amorphous InGaZnO4 generated with a cooling rate of 270 K/ps, In atom (bonded to 4 O; 3.15 Å from the defect) at an O vacancy holding one H (charge -1; as H on metal; the missing O was bonded to 2 In, 1 Ga and 1 Zn; nearest metals In at 1.9 Å, Ga at 1.9 Å, Zn at 2.0 Å, In at 2.7 Å and Ga at 3.6 Å) by LAK on r2SCAN geometries (remark: such values missed their lab check, which had only other elements; a learned potential made the glass; it may ionize in a larger cell; metals trap two of the electrons, and in HSE06 such forms are almost never as stable as charge +1) → quadrupole coupling constant C_Q of ¹¹⁵In 119 MHz